Simulation summary

Crystal & Space group & Functional & Result \\
\hline
TaRuAgO6 & P312, No. 149 & r²SCAN & shortest Ru–O bond length 1.94 Å; shortest Ta–O bond length 1.98 Å; shortest Ag–O bond length 2.31 Å \\
ZrHfO4 & I4_1md, No. 109 & r²SCAN & energy separation between the two highest valence bands 0.00 eV \\